BiGaO3 (Pcca); r2SCAN+rVV10; κ<sub>L</sub> along a at room temperature (BTE, r2SCAN) 3.77 W/m-K; b-axis lattice thermal conductivity at room temperature from the Boltzmann transport equation with r2SCAN 3.23 W/m-K; phonon thermal conductivity along the c axis at room temperature from r2SCAN Boltzmann transport calculations 1.87 W/m-K; phonon MFP at 50% of cumulative κ<sub>L</sub> at room temperature from the Boltzmann transport equation with r2SCAN 12.6 nm; isotope-pure κ<sub>ph</sub> at room temperature, averaged over directions (BTE, r2SCAN) 2.97 W/m-K; four-phonon contribution to the total scattering rate of heat-carrying phonons at room temperature (BTE, r2SCAN) 12.3 %
Zn<sub>2</sub>Sn<sub>2</sub>SbP<sub>3</sub> (#5); r2SCAN+rVV10; κ<sub>L</sub> along a at room temperature (BTE, r2SCAN) 17.86 W/m-K; b-axis lattice thermal conductivity at room temperature from the Boltzmann transport equation with r2SCAN 17.55 W/m-K; phonon thermal conductivity along the c axis at room temperature from r2SCAN Boltzmann transport calculations 19.96 W/m-K; phonon MFP at 50% of cumulative κ<sub>L</sub> at room temperature from the Boltzmann transport equation with r2SCAN 228.5 nm; isotope-pure κ<sub>ph</sub> at room temperature, averaged over directions (BTE, r2SCAN) 19.73 W/m-K; four-phonon contribution to the total scattering rate of heat-carrying phonons at room temperature (BTE, r2SCAN) 14.1 %
lithium indium sulfide LiIn<sub>5</sub>S<sub>8</sub> (#216); r²SCAN; κ<sub>L</sub> along a at room temperature (BTE, r2SCAN) 3.90 W/m-K; b-axis lattice thermal conductivity at room temperature from the Boltzmann transport equation with r2SCAN 3.90 W/m-K; phonon thermal conductivity along the c axis at room temperature from r2SCAN Boltzmann transport calculations 3.90 W/m-K; phonon MFP at 50% of cumulative κ<sub>L</sub> at room temperature from the Boltzmann transport equation with r2SCAN 116.6 nm; isotope-pure κ<sub>ph</sub> at room temperature, averaged over directions (BTE, r2SCAN) 3.91 W/m-K; four-phonon contribution to the total scattering rate of heat-carrying phonons at room temperature (BTE, r2SCAN) 8.3 %
Ba1 Ge1 Li2 Te4 (I-42m); r²SCAN; κ<sub>L</sub> along a at room temperature (BTE, r2SCAN) 1.81 W/m-K; b-axis lattice thermal conductivity at room temperature from the Boltzmann transport equation with r2SCAN 1.81 W/m-K; phonon thermal conductivity along the c axis at room temperature from r2SCAN Boltzmann transport calculations 1.37 W/m-K; phonon MFP at 50% of cumulative κ<sub>L</sub> at room temperature from the Boltzmann transport equation with r2SCAN 18.6 nm; isotope-pure κ<sub>ph</sub> at room temperature, averaged over directions (BTE, r2SCAN) 1.70 W/m-K; four-phonon contribution to the total scattering rate of heat-carrying phonons at room temperature (BTE, r2SCAN) 10.8 %
Sr4LaO(BO3)3 (Cm); r²SCAN; κ<sub>L</sub> along a at room temperature (BTE, r2SCAN) 1.13 W/m-K; b-axis lattice thermal conductivity at room temperature from the Boltzmann transport equation with r2SCAN 1.03 W/m-K; phonon thermal conductivity along the c axis at room temperature from r2SCAN Boltzmann transport calculations 1.37 W/m-K; phonon MFP at 50% of cumulative κ<sub>L</sub> at room temperature from the Boltzmann transport equation with r2SCAN 3.4 nm; isotope-pure κ<sub>ph</sub> at room temperature, averaged over directions (BTE, r2SCAN) 1.20 W/m-K; four-phonon contribution to the total scattering rate of heat-carrying phonons at room temperature (BTE, r2SCAN) 34.0 %
silver indium gallium selenide Ag<sub>2</sub>InGaSe<sub>4</sub> (#82); r²SCAN; κ<sub>L</sub> along a at room temperature (BTE, r2SCAN) 0.69 W/m-K; b-axis lattice thermal conductivity at room temperature from the Boltzmann transport equation with r2SCAN 0.69 W/m-K; phonon thermal conductivity along the c axis at room temperature from r2SCAN Boltzmann transport calculations 0.63 W/m-K; phonon MFP at 50% of cumulative κ<sub>L</sub> at room temperature from the Boltzmann transport equation with r2SCAN 14.0 nm; isotope-pure κ<sub>ph</sub> at room temperature, averaged over directions (BTE, r2SCAN) 0.67 W/m-K; four-phonon contribution to the total scattering rate of heat-carrying phonons at room temperature (BTE, r2SCAN) 33.5 %
tin vanadium oxide SnVO<sub>4</sub> (#65); r²SCAN (remark: without scattering by spins); κ<sub>L</sub> along a at room temperature (BTE, r2SCAN) 18.96 W/m-K; b-axis lattice thermal conductivity at room temperature from the Boltzmann transport equation with r2SCAN 12.56 W/m-K; phonon thermal conductivity along the c axis at room temperature from r2SCAN Boltzmann transport calculations 23.57 W/m-K; isotope-pure κ<sub>ph</sub> at room temperature, averaged over directions (BTE, r2SCAN) 18.63 W/m-K; κ<sub>L</sub> along the highest-κ direction at room temperature (r2SCAN, BTE) 23.57 W/m-K
cadmium antimonide CdSb<sub>2</sub> (#98); r2SCAN+rVV10; κ<sub>L</sub> along a at room temperature (BTE, r2SCAN) 1.34 W/m-K; b-axis lattice thermal conductivity at room temperature from the Boltzmann transport equation with r2SCAN 1.34 W/m-K; phonon thermal conductivity along the c axis at room temperature from r2SCAN Boltzmann transport calculations 2.53 W/m-K; phonon MFP at 50% of cumulative κ<sub>L</sub> at room temperature from the Boltzmann transport equation with r2SCAN 41.3 nm; isotope-pure κ<sub>ph</sub> at room temperature, averaged over directions (BTE, r2SCAN) 1.74 W/m-K; four-phonon contribution to the total scattering rate of heat-carrying phonons at room temperature (BTE, r2SCAN) 14.6 %
strontium lanthanum telluride SrLa<sub>2</sub>Te<sub>4</sub> (#122); r2SCAN+rVV10; κ<sub>L</sub> along a at room temperature (BTE, r2SCAN) 1.28 W/m-K; b-axis lattice thermal conductivity at room temperature from the Boltzmann transport equation with r2SCAN 1.28 W/m-K; phonon thermal conductivity along the c axis at room temperature from r2SCAN Boltzmann transport calculations 1.35 W/m-K; phonon MFP at 50% of cumulative κ<sub>L</sub> at room temperature from the Boltzmann transport equation with r2SCAN 10.6 nm; isotope-pure κ<sub>ph</sub> at room temperature, averaged over directions (BTE, r2SCAN) 1.31 W/m-K; four-phonon contribution to the total scattering rate of heat-carrying phonons at room temperature (BTE, r2SCAN) 8.6 %
scandium gallium oxide ScGaO<sub>3</sub> (#185); r²SCAN; κ<sub>L</sub> along a at room temperature (BTE, r2SCAN) 13.05 W/m-K; b-axis lattice thermal conductivity at room temperature from the Boltzmann transport equation with r2SCAN 13.05 W/m-K; phonon thermal conductivity along the c axis at room temperature from r2SCAN Boltzmann transport calculations 13.58 W/m-K; phonon MFP at 50% of cumulative κ<sub>L</sub> at room temperature from the Boltzmann transport equation with r2SCAN 58.0 nm; isotope-pure κ<sub>ph</sub> at room temperature, averaged over directions (BTE, r2SCAN) 13.28 W/m-K; four-phonon contribution to the total scattering rate of heat-carrying phonons at room temperature (BTE, r2SCAN) 3.3 %
barium hafnium oxide Ba<sub>6</sub>HfO<sub>8</sub> (#225); r²SCAN; κ<sub>L</sub> along a at room temperature (BTE, r2SCAN) 1.84 W/m-K; b-axis lattice thermal conductivity at room temperature from the Boltzmann transport equation with r2SCAN 1.84 W/m-K; phonon thermal conductivity along the c axis at room temperature from r2SCAN Boltzmann transport calculations 1.84 W/m-K; phonon MFP at 50% of cumulative κ<sub>L</sub> at room temperature from the Boltzmann transport equation with r2SCAN 7.0 nm; isotope-pure κ<sub>ph</sub> at room temperature, averaged over directions (BTE, r2SCAN) 1.84 W/m-K; four-phonon contribution to the total scattering rate of heat-carrying phonons at room temperature (BTE, r2SCAN) 12.9 %
MgCdSe2 (P-4m2); r2SCAN+rVV10; κ<sub>L</sub> along a at room temperature (BTE, r2SCAN) 7.21 W/m-K; b-axis lattice thermal conductivity at room temperature from the Boltzmann transport equation with r2SCAN 7.21 W/m-K; phonon thermal conductivity along the c axis at room temperature from r2SCAN Boltzmann transport calculations 6.00 W/m-K; phonon MFP at 50% of cumulative κ<sub>L</sub> at room temperature from the Boltzmann transport equation with r2SCAN 71.8 nm; isotope-pure κ<sub>ph</sub> at room temperature, averaged over directions (BTE, r2SCAN) 7.02 W/m-K; four-phonon contribution to the total scattering rate of heat-carrying phonons at room temperature (BTE, r2SCAN) 21.6 %
magnesium indium nitride MgIn<sub>2</sub>N<sub>2</sub> (#166); r²SCAN; κ<sub>L</sub> along a at room temperature (BTE, r2SCAN) 9.87 W/m-K; b-axis lattice thermal conductivity at room temperature from the Boltzmann transport equation with r2SCAN 9.87 W/m-K; phonon thermal conductivity along the c axis at room temperature from r2SCAN Boltzmann transport calculations 9.24 W/m-K; phonon MFP at 50% of cumulative κ<sub>L</sub> at room temperature from the Boltzmann transport equation with r2SCAN 34.7 nm; isotope-pure κ<sub>ph</sub> at room temperature, averaged over directions (BTE, r2SCAN) 9.68 W/m-K; four-phonon contribution to the total scattering rate of heat-carrying phonons at room temperature (BTE, r2SCAN) 7.1 %
K-Pb compound KPb (#142); r²SCAN; κ<sub>L</sub> along a at room temperature (BTE, r2SCAN) 0.34 W/m-K; b-axis lattice thermal conductivity at room temperature from the Boltzmann transport equation with r2SCAN 0.34 W/m-K; phonon thermal conductivity along the c axis at room temperature from r2SCAN Boltzmann transport calculations 0.33 W/m-K; phonon MFP at 50% of cumulative κ<sub>L</sub> at room temperature from the Boltzmann transport equation with r2SCAN 25.2 nm; isotope-pure κ<sub>ph</sub> at room temperature, averaged over directions (BTE, r2SCAN) 0.34 W/m-K; four-phonon contribution to the total scattering rate of heat-carrying phonons at room temperature (BTE, r2SCAN) 11.8 %
Y3GaS6 (Cmc21); r2SCAN+rVV10; κ<sub>L</sub> along a at room temperature (BTE, r2SCAN) 4.44 W/m-K; b-axis lattice thermal conductivity at room temperature from the Boltzmann transport equation with r2SCAN 3.24 W/m-K; phonon thermal conductivity along the c axis at room temperature from r2SCAN Boltzmann transport calculations 4.52 W/m-K; phonon MFP at 50% of cumulative κ<sub>L</sub> at room temperature from the Boltzmann transport equation with r2SCAN 61.0 nm; isotope-pure κ<sub>ph</sub> at room temperature, averaged over directions (BTE, r2SCAN) 4.08 W/m-K; four-phonon contribution to the total scattering rate of heat-carrying phonons at room temperature (BTE, r2SCAN) 4.2 %
Ba<sub>2</sub>Ca<sub>2</sub>P<sub>2</sub>O (#139); r2SCAN+rVV10; κ<sub>L</sub> along a at room temperature (BTE, r2SCAN) 5.30 W/m-K; b-axis lattice thermal conductivity at room temperature from the Boltzmann transport equation with r2SCAN 5.30 W/m-K; phonon thermal conductivity along the c axis at room temperature from r2SCAN Boltzmann transport calculations 3.00 W/m-K; phonon MFP at 50% of cumulative κ<sub>L</sub> at room temperature from the Boltzmann transport equation with r2SCAN 59.9 nm; isotope-pure κ<sub>ph</sub> at room temperature, averaged over directions (BTE, r2SCAN) 4.57 W/m-K; four-phonon contribution to the total scattering rate of heat-carrying phonons at room temperature (BTE, r2SCAN) 9.0 %